Simulation summary

crystal & theory & remark & band offset VBM(AlSb) − VBM(CuAlTe$_2$) [eV] & band offset CBM(AlSb) − CBM(CuAlTe$_2$) [eV] \\
\hline
AlSb (110)/CuAlTe$_2$ (110) stack, fit 2 & r²SCAN+rVV10 with HSE06 band edges & this method missed its lab check & 0.37 & -0.19 \\